{"compound": "α-quartz SiO2(0001) with a geminal silanol density of 9.7 nm⁻²", "system": "etch step (*O)2SiCl2 + Cl2(g) → (*O)SiCl3 + *OCl (Cl2 breaking the Si-O back bond), 1.44 nm² supercell", "method": "r2SCAN+rVV10", "remark": "not checked against measurements", "energy of adsorption before reaction (negative = favourable) [eV]": -0.31, "product energy relative to the separated reactants [eV]": 2.07}